{"formula": "Na₂Pt₄Se₃S₃", "sg": "Cm", "xc": "PBE", "crystallographic density Dx [g/cm³]": 7.113, "average distance from each atom to its closest neighbor [Å]": 2.505, "length of lattice vector a [Å]": 12.43, "length of lattice vector b [Å]": 7.314, "length of lattice vector c [Å]": 7.182, "interaxial angle β in the conventional cell [°]": 124.0}
{"formula": "Al4B4N4AsP3", "sg": "P-6m2", "xc": "PBE+D3(BJ)", "crystallographic density Dx [g/cm³]": 2.723, "average distance from each atom to its closest neighbor [Å]": 1.830, "length of lattice vector a [Å]": 6.363, "length of lattice vector c [Å]": 6.523, "mean separation ⟨d⟩ between arsenic and its 3 closest neighbors [Å]": 1.896, "mean separation ⟨d⟩ between phosphorus and its 3 closest neighbors [Å]": 1.818}
{"formula": "MgZnCd₄O₆", "sg": "P3m1", "xc": "PBE", "crystallographic density Dx [g/cm³]": 5.740, "average distance from each atom to its closest neighbor [Å]": 2.102, "length of lattice vector a [Å]": 3.507, "length of lattice vector c [Å]": 17.25, "mean separation ⟨d⟩ between zinc and its 4 closest neighbors [Å]": 2.063, "mean separation ⟨d⟩ between cadmium and its 4 closest neighbors [Å]": 2.200}
{"formula": "SnSi", "sg": "I4̄m2", "xc": "PBEsol", "crystallographic density Dx [g/cm³]": 5.794, "average distance from each atom to its closest neighbor [Å]": 2.770, "mean separation ⟨d⟩ between tin and its 6 closest neighbors [Å]": 2.830, "mean separation ⟨d⟩ between silicon and its 6 closest neighbors [Å]": 2.830}
{"formula": "In2Ga4P3As3", "sg": "Cm", "xc": "PBE", "crystallographic density Dx [g/cm³]": 4.768, "average distance from each atom to its closest neighbor [Å]": 2.451, "length of lattice vector a [Å]": 7.048, "length of lattice vector b [Å]": 12.20, "length of lattice vector c [Å]": 6.691, "interaxial angle β in the conventional cell [°]": 90.00}
{"formula": "SnSiS3", "sg": "R3c", "xc": "PBEsol", "crystallographic density Dx [g/cm³]": 3.117, "average distance from each atom to its closest neighbor [Å]": 2.206, "length of lattice vector a [Å]": 6.486, "length of lattice vector c [Å]": 21.32, "mean separation ⟨d⟩ between tin and its 6 closest neighbors [Å]": 2.844}
{"formula": "LaGdPt₂Bi₂", "sg": "P4̄m2", "xc": "PBE", "crystallographic density Dx [g/cm³]": 11.24, "average distance from each atom to its closest neighbor [Å]": 2.969, "mean separation ⟨d⟩ between gadolinium and its 4 closest neighbors [Å]": 2.943, "mean separation ⟨d⟩ between lanthanum and its 4 closest neighbors [Å]": 3.020}
{"formula": "ScInNb2S4Se4", "sg": "Cm", "xc": "PBE+D3(BJ)", "crystallographic density Dx [g/cm³]": 4.959, "average distance from each atom to its closest neighbor [Å]": 2.506, "length of lattice vector a [Å]": 11.66, "length of lattice vector b [Å]": 7.035, "length of lattice vector c [Å]": 8.691, "interaxial angle β in the conventional cell [°]": 132.1}
{"formula": "HfZr₃Nb₂C₃N₃", "sg": "Pm", "xc": "PBEsol", "crystallographic density Dx [g/cm³]": 8.514, "average distance from each atom to its closest neighbor [Å]": 2.244, "length of lattice vector a [Å]": 5.570, "length of lattice vector b [Å]": 3.207, "length of lattice vector c [Å]": 7.818, "interaxial angle β in the conventional cell [°]": 90.01}
{"formula": "In₂AlGa₅O₁₂", "sg": "P1", "xc": "PBE", "crystallographic density Dx [g/cm³]": 5.659, "average distance from each atom to its closest neighbor [Å]": 1.906, "length of lattice vector a [Å]": 6.312, "length of lattice vector b [Å]": 6.540, "length of lattice vector c [Å]": 6.774, "mean separation ⟨d⟩ between gallium and its 4 closest neighbors [Å]": 1.904}
{"formula": "BaSrTi2O6", "sg": "Fm-3m", "xc": "PBEsol", "crystallographic density Dx [g/cm³]": 5.646, "average distance from each atom to its closest neighbor [Å]": 2.134, "length of lattice vector a [Å]": 7.885, "mean separation ⟨d⟩ between strontium and its 12 closest neighbors [Å]": 2.788, "mean separation ⟨d⟩ between barium and its 12 closest neighbors [Å]": 2.788}
{"formula": "AlIn₂Ga₅As₈", "sg": "Cm", "xc": "r2SCAN", "crystallographic density Dx [g/cm³]": 5.183, "average distance from each atom to its closest neighbor [Å]": 2.471, "length of lattice vector a [Å]": 13.55, "length of lattice vector b [Å]": 4.083, "length of lattice vector c [Å]": 14.17, "interaxial angle β in the conventional cell [°]": 99.98}
{"formula": "Y2ScGaAlN5", "sg": "Cm", "xc": "PBEsol", "crystallographic density Dx [g/cm³]": 5.467, "average distance from each atom to its closest neighbor [Å]": 2.082, "length of lattice vector a [Å]": 9.941, "length of lattice vector b [Å]": 4.650, "length of lattice vector c [Å]": 6.953, "interaxial angle β in the conventional cell [°]": 132.6}
{"formula": "In₂AlGaO₆", "sg": "R3", "xc": "LDA", "crystallographic density Dx [g/cm³]": 6.610, "average distance from each atom to its closest neighbor [Å]": 1.960, "length of lattice vector a [Å]": 5.194, "length of lattice vector c [Å]": 13.62, "mean separation ⟨d⟩ between aluminum and its 6 closest neighbors [Å]": 1.933, "mean separation ⟨d⟩ between gallium and its 6 closest neighbors [Å]": 2.015}
{"formula": "In3Al3SbP2As3", "sg": "P31m", "xc": "PBEsol", "crystallographic density Dx [g/cm³]": 4.545, "average distance from each atom to its closest neighbor [Å]": 2.490, "length of lattice vector a [Å]": 7.177, "length of lattice vector c [Å]": 6.829, "mean separation ⟨d⟩ between phosphorus and its 4 closest neighbors [Å]": 2.453, "mean separation ⟨d⟩ between antimony and its 4 closest neighbors [Å]": 2.723}
{"formula": "Sr₂ZrTiO₆", "sg": "P4mm", "xc": "PBE", "crystallographic density Dx [g/cm³]": 5.016, "average distance from each atom to its closest neighbor [Å]": 2.094, "length of lattice vector a [Å]": 5.696, "length of lattice vector c [Å]": 4.187, "mean separation ⟨d⟩ between strontium and its 12 closest neighbors [Å]": 2.896}
{"formula": "Na₂Ag₄S₃", "sg": "C2/m", "xc": "r2SCAN", "crystallographic density Dx [g/cm³]": 5.251, "average distance from each atom to its closest neighbor [Å]": 2.579, "length of lattice vector a [Å]": 16.28, "length of lattice vector b [Å]": 4.177, "length of lattice vector c [Å]": 11.20, "interaxial angle β in the conventional cell [°]": 107.8}
{"formula": "TaWO₄", "sg": "P4̄2₁m", "xc": "r2SCAN", "crystallographic density Dx [g/cm³]": 10.29, "average distance from each atom to its closest neighbor [Å]": 1.995, "length of lattice vector a [Å]": 4.931, "length of lattice vector c [Å]": 5.691, "mean separation ⟨d⟩ between tantalum and its 6 closest neighbors [Å]": 2.065}
{"formula": "WMoSO₃", "sg": "Amm2", "xc": "r2SCAN", "crystallographic density Dx [g/cm³]": 7.813, "average distance from each atom to its closest neighbor [Å]": 2.036, "length of lattice vector a [Å]": 2.848, "length of lattice vector b [Å]": 6.956, "length of lattice vector c [Å]": 7.721, "mean separation ⟨d⟩ between oxygen and its 3 closest neighbors [Å]": 2.052}
{"formula": "Cu₃AgIn₃Sn", "sg": "Pmm2", "xc": "PBE", "crystallographic density Dx [g/cm³]": 8.167, "average distance from each atom to its closest neighbor [Å]": 2.696, "length of lattice vector a [Å]": 3.570, "length of lattice vector b [Å]": 4.244, "length of lattice vector c [Å]": 10.22, "mean separation ⟨d⟩ between copper and its 9 closest neighbors [Å]": 2.804}
{"formula": "AgAuRe2O8", "sg": "I-4", "xc": "PBEsol", "crystallographic density Dx [g/cm³]": 8.265, "average distance from each atom to its closest neighbor [Å]": 1.871, "length of lattice vector a [Å]": 5.389, "length of lattice vector c [Å]": 11.14, "mean separation ⟨d⟩ between silver and its 8 closest neighbors [Å]": 2.521, "mean separation ⟨d⟩ between gold and its 8 closest neighbors [Å]": 2.519}
{"formula": "HfZrTi₂O₈", "sg": "Imm2", "xc": "PBEsol", "crystallographic density Dx [g/cm³]": 5.970, "average distance from each atom to its closest neighbor [Å]": 1.965, "length of lattice vector a [Å]": 6.663, "length of lattice vector b [Å]": 6.679, "length of lattice vector c [Å]": 6.168, "mean separation ⟨d⟩ between hafnium and its 6 closest neighbors [Å]": 2.064}
{"formula": "Ti5Ni3Si8", "sg": "Pm", "xc": "PBEsol", "crystallographic density Dx [g/cm³]": 4.957, "average distance from each atom to its closest neighbor [Å]": 2.385, "length of lattice vector a [Å]": 6.214, "length of lattice vector b [Å]": 3.660, "length of lattice vector c [Å]": 9.479, "interaxial angle β in the conventional cell [°]": 96.04}
{"formula": "ScAlN₂", "sg": "P4/mmm", "xc": "r2SCAN", "crystallographic density Dx [g/cm³]": 4.146, "average distance from each atom to its closest neighbor [Å]": 2.153, "mean separation ⟨d⟩ between scandium and its 6 closest neighbors [Å]": 2.155, "mean separation ⟨d⟩ between aluminum and its 6 closest neighbors [Å]": 2.155}
{"formula": "Ta₃Si₅Ge", "sg": "C2", "xc": "PBEsol", "crystallographic density Dx [g/cm³]": 9.575, "average distance from each atom to its closest neighbor [Å]": 2.565, "length of lattice vector a [Å]": 4.791, "length of lattice vector b [Å]": 8.312, "length of lattice vector c [Å]": 6.584, "interaxial angle β in the conventional cell [°]": 90.09}
{"formula": "Ga₁₂Te₉SeS₂", "sg": "P31m", "xc": "PBE+D3(BJ)", "crystallographic density Dx [g/cm³]": 5.242, "average distance from each atom to its closest neighbor [Å]": 2.526, "length of lattice vector a [Å]": 6.901, "length of lattice vector c [Å]": 16.35, "mean separation ⟨d⟩ between selenium and its 3 closest neighbors [Å]": 2.575, "mean separation ⟨d⟩ between sulfur and its 3 closest neighbors [Å]": 2.448}
{"formula": "CaZnCu₄", "sg": "Cmmm", "xc": "PBEsol", "crystallographic density Dx [g/cm³]": 6.650, "average distance from each atom to its closest neighbor [Å]": 2.561, "length of lattice vector a [Å]": 5.052, "length of lattice vector b [Å]": 8.793, "length of lattice vector c [Å]": 4.043, "mean separation ⟨d⟩ between zinc and its 6 closest neighbors [Å]": 2.519}
{"formula": "Sn₂Ge₂S₇Se", "sg": "P3m1", "xc": "PBE+D3(BJ)", "crystallographic density Dx [g/cm³]": 4.477, "average distance from each atom to its closest neighbor [Å]": 2.517, "length of lattice vector a [Å]": 3.560, "length of lattice vector c [Å]": 23.18, "mean separation ⟨d⟩ between tin and its 6 closest neighbors [Å]": 2.580, "mean separation ⟨d⟩ between germanium and its 6 closest neighbors [Å]": 2.463}
{"formula": "AlGa₃O₆", "sg": "R3", "xc": "PBEsol", "crystallographic density Dx [g/cm³]": 5.861, "average distance from each atom to its closest neighbor [Å]": 1.907, "length of lattice vector a [Å]": 4.944, "length of lattice vector c [Å]": 13.34, "mean separation ⟨d⟩ between aluminum and its 6 closest neighbors [Å]": 1.925, "mean separation ⟨d⟩ between gallium and its 6 closest neighbors [Å]": 2.003}
{"formula": "BaCdO₂", "sg": "P4/mmm", "xc": "PBE", "crystallographic density Dx [g/cm³]": 6.373, "average distance from each atom to its closest neighbor [Å]": 2.620, "mean separation ⟨d⟩ between barium and its 6 closest neighbors [Å]": 2.638, "mean separation ⟨d⟩ between cadmium and its 6 closest neighbors [Å]": 2.638}
{"formula": "BaBi₂Cl₈", "sg": "C2/m", "xc": "PBEsol", "crystallographic density Dx [g/cm³]": 5.015, "average distance from each atom to its closest neighbor [Å]": 2.851, "length of lattice vector a [Å]": 8.531, "length of lattice vector b [Å]": 12.54, "length of lattice vector c [Å]": 5.332, "interaxial angle β in the conventional cell [°]": 103.2}
{"formula": "RuPt₃", "sg": "Pm3̄m", "xc": "PBEsol", "crystallographic density Dx [g/cm³]": 19.54, "average distance from each atom to its closest neighbor [Å]": 2.742, "length of lattice vector a [Å]": 3.878, "mean separation ⟨d⟩ between platinum and its 12 closest neighbors [Å]": 2.742, "mean separation ⟨d⟩ between ruthenium and its 12 closest neighbors [Å]": 2.742}